## RbBSe₃ [No. 14], (0 0 1) slab, 11.9 Å thin film
PET-OMat-S (machine-learned potential) results
specific surface energy: 0.22 J/m²